Calculated properties

formula  theory  remark  ω_max(Γ) [cm-1]
double perovskite LiSm₂OsO₆  r2SCAN  without LO-TO splitting  709